Compound & Symmetry & System & Method & Result \\
\hline
tetragonal Na1 Pd4 Zn8 & I4/mmm & partner: Mg(0001), face: (1 1 0) & a learned potential, on a structure that it relaxed and DFT didn't & interfacial work of adhesion to (0001)-oriented magnesium, with both relaxation and energies from an ML potential rather than DFT 1.76 J/m2 \\
δ-MoN & P63mc & partner: Mg(0001), face: (1 0 1) & a learned potential, on a structure that it relaxed and DFT didn't & interfacial work of adhesion to (0001)-oriented magnesium, with both relaxation and energies from an ML potential rather than DFT 2.42 J/m2; wetting ratio with the magnesium (0001) surface predicted by a machine-learning force field on a geometry optimised by that force field and not by DFT 1.88 \\